MgAuZn$_2$ (F-43m)
functional: DFT (r2SCAN)
root mean square Fermi velocity: 14.18 10⁵ m/s
plasma frequency for light polarized along a: 8.81 eV
unscreened plasma frequency along b: 8.81 eV
c-axis plasma frequency: 8.81 eV

NaGa$_2$As$_2$ (R-3m)
functional: DFT (r2SCAN)
root mean square Fermi velocity: 5.28 10⁵ m/s
plasma frequency for light polarized along a: 2.91 eV
unscreened plasma frequency along b: 2.91 eV
c-axis plasma frequency: 1.16 eV

PtGe$_4$ (Ccce)
functional: DFT (r2SCAN)
root mean square Fermi velocity: 5.56 10⁵ m/s
plasma frequency for light polarized along a: 2.61 eV
unscreened plasma frequency along b: 2.45 eV
c-axis plasma frequency: 3.08 eV

NbIn$_4$ (Im-3m)
functional: DFT (r2SCAN)
root mean square Fermi velocity: 4.85 10⁵ m/s
plasma frequency for light polarized along a: 2.76 eV
unscreened plasma frequency along b: 2.76 eV
c-axis plasma frequency: 2.76 eV

Ga$_4$GeAs$_3$ (P-43m)
functional: DFT (r2SCAN)
root mean square Fermi velocity: 5.82 10⁵ m/s

B1 LuS
functional: DFT (r2SCAN)
root mean square Fermi velocity: 9.84 10⁵ m/s
plasma frequency for light polarized along a: 7.37 eV
unscreened plasma frequency along b: 7.37 eV
c-axis plasma frequency: 7.37 eV

ZnGa$_3$Al$_4$ (P4/mmm)
functional: DFT (r2SCAN)
root mean square Fermi velocity: 15.76 10⁵ m/s
plasma frequency for light polarized along a: 12.04 eV
unscreened plasma frequency along b: 12.04 eV
c-axis plasma frequency: 11.57 eV

LiCu$_{12}$Al$_{16}$ (I-43m)
functional: DFT (r2SCAN)
root mean square Fermi velocity: 6.71 10⁵ m/s
plasma frequency for light polarized along a: 4.78 eV
unscreened plasma frequency along b: 4.78 eV
c-axis plasma frequency: 4.78 eV

Hf$_3$V (Cmcm)
functional: DFT (r2SCAN)
root mean square Fermi velocity: 2.56 10⁵ m/s
plasma frequency for light polarized along a: 2.40 eV
unscreened plasma frequency along b: 1.62 eV
c-axis plasma frequency: 2.22 eV

V3SiC2 (P63/mmc)
functional: DFT (r2SCAN)
root mean square Fermi velocity: 3.33 10⁵ m/s
plasma frequency for light polarized along a: 4.80 eV
unscreened plasma frequency along b: 4.80 eV
c-axis plasma frequency: 2.72 eV

WC (Fm-3m)
functional: DFT (r2SCAN)
root mean square Fermi velocity: 8.76 10⁵ m/s
plasma frequency for light polarized along a: 9.63 eV
unscreened plasma frequency along b: 9.63 eV
c-axis plasma frequency: 9.63 eV

Cu$_2$In$_3$Al (R3m)
functional: DFT (r2SCAN)
root mean square Fermi velocity: 12.10 10⁵ m/s
plasma frequency for light polarized along a: 7.89 eV
unscreened plasma frequency along b: 7.89 eV
c-axis plasma frequency: 7.54 eV

Ta2OF4 (Im-3m)
functional: DFT (r2SCAN)
root mean square Fermi velocity: 2.52 10⁵ m/s

AgAuZn$_2$ (P4/mmm)
functional: DFT (r2SCAN)
root mean square Fermi velocity: 14.68 10⁵ m/s
plasma frequency for light polarized along a: 9.28 eV
unscreened plasma frequency along b: 9.28 eV
c-axis plasma frequency: 8.86 eV

Ta2VMn3 (P-3m1)
functional: DFT (r2SCAN)
root mean square Fermi velocity: 6.78 10⁵ m/s
plasma frequency for light polarized along a: 4.62 eV
unscreened plasma frequency along b: 4.62 eV
c-axis plasma frequency: 4.63 eV

Mg$_5$Cu$_{12}$Al$_{12}$ (I-43m)
functional: DFT (r2SCAN)
root mean square Fermi velocity: 5.09 10⁵ m/s
plasma frequency for light polarized along a: 3.88 eV
unscreened plasma frequency along b: 3.88 eV
c-axis plasma frequency: 3.88 eV

Cu$_3$SiAsSe$_3$ (Pmn2$_1$)
functional: DFT (r2SCAN)
root mean square Fermi velocity: 3.39 10⁵ m/s
plasma frequency for light polarized along a: 3.02 eV
unscreened plasma frequency along b: 3.10 eV
c-axis plasma frequency: 1.68 eV

LaSb$_2$Te$_5$ (P4/nmm)
functional: DFT (r2SCAN)
root mean square Fermi velocity: 12.49 10⁵ m/s
plasma frequency for light polarized along a: 8.21 eV
unscreened plasma frequency along b: 8.21 eV
c-axis plasma frequency: 1.46 eV
difference between the largest and smallest ω$_p$ from the r²SCAN meta-GGA: 6.74 eV

V$_2$CSb (P6$_3$/mmc)
functional: DFT (r2SCAN)
root mean square Fermi velocity: 3.87 10⁵ m/s

TlTiS$_2$ (P6$_3$/mmc)
functional: DFT (r2SCAN)
root mean square Fermi velocity: 4.59 10⁵ m/s
plasma frequency for light polarized along a: 4.66 eV
unscreened plasma frequency along b: 4.66 eV
c-axis plasma frequency: 1.52 eV

MoCoB (Pnma)
functional: DFT (r2SCAN)
root mean square Fermi velocity: 2.50 10⁵ m/s
plasma frequency for light polarized along a: 1.69 eV
unscreened plasma frequency along b: 2.27 eV
c-axis plasma frequency: 1.82 eV

1T-SiTe$_2$
functional: DFT (r2SCAN)
root mean square Fermi velocity: 5.10 10⁵ m/s
plasma frequency for light polarized along a: 4.08 eV
unscreened plasma frequency along b: 4.08 eV
c-axis plasma frequency: 2.09 eV

YRhPdSb (P4/nmm)
functional: DFT (r2SCAN)
root mean square Fermi velocity: 3.66 10⁵ m/s
largest plasma frequency divided by the smallest: 1.27

Sr2AlSiO6 (Fm-3m)
functional: DFT (r2SCAN)
root mean square Fermi velocity: 2.45 10⁵ m/s
plasma frequency for light polarized along a: 2.49 eV
unscreened plasma frequency along b: 2.49 eV
c-axis plasma frequency: 2.49 eV

Cu5ZnSi (P4/mmm)
functional: DFT (r2SCAN)
root mean square Fermi velocity: 10.18 10⁵ m/s
plasma frequency for light polarized along a: 7.84 eV
unscreened plasma frequency along b: 7.84 eV
c-axis plasma frequency: 6.62 eV

HfAlB$_4$ (P6/mmm)
functional: DFT (r2SCAN)
root mean square Fermi velocity: 7.41 10⁵ m/s

TaO$_2$ (Fm-3m)
functional: DFT (r2SCAN)
root mean square Fermi velocity: 1.77 10⁵ m/s
plasma frequency for light polarized along a: 1.90 eV
unscreened plasma frequency along b: 1.90 eV
c-axis plasma frequency: 1.90 eV

Mg$_2$AuGa$_8$ (P4/mmm)
functional: DFT (r2SCAN)
root mean square Fermi velocity: 10.40 10⁵ m/s
plasma frequency for light polarized along a: 7.80 eV
unscreened plasma frequency along b: 7.80 eV
c-axis plasma frequency: 6.69 eV

Ag$_5$CdSi (P4/mmm)
functional: DFT (r2SCAN)
root mean square Fermi velocity: 10.65 10⁵ m/s
plasma frequency for light polarized along a: 7.21 eV
unscreened plasma frequency along b: 7.21 eV
c-axis plasma frequency: 6.79 eV

Cu$_3$Au (I4/mmm)
functional: DFT (r2SCAN)
root mean square Fermi velocity: 10.80 10⁵ m/s
plasma frequency for light polarized along a: 7.86 eV
unscreened plasma frequency along b: 7.86 eV
c-axis plasma frequency: 8.73 eV

Mo$_2$Co (I4/mcm)
functional: DFT (r2SCAN)
root mean square Fermi velocity: 2.65 10⁵ m/s

KBa3Zr2Nb2O12 (P-4m2)
functional: DFT (r2SCAN)
root mean square Fermi velocity: 4.24 10⁵ m/s
plasma frequency for light polarized along a: 2.55 eV
unscreened plasma frequency along b: 2.55 eV
c-axis plasma frequency: 2.51 eV